Simulation summary

Within SCAN+rVV10, an Al-for-Pb substitution in NbO6Pb2Ti [Fm-3m, #225] (substitution level 1/8) (remark: doubtful: it includes the strain energy of another functional's geometry) is found to have a substitution energy of 0.75 eV.
A Nb-for-Ta substitution (site 1 of 2) in AlB10Ta4 [P6/mmm, #191] (doped with 25% niobium) was studied in LDA, where its density of states within about 0.4 eV of the Fermi level equals 0.261 states/eV per atom.